{"formula": "intergranular chlorine diffusion along the Σ3(111)[1-10] symmetrical tilt boundary in fcc iridium", "xc": "GGA-PBEsol", "remark": "the same calculation in r2SCAN missed its lab check", "segregation energy, E_seg, with respect to the most stable bulk site in Ir (negative for attraction) [eV]": -0.39}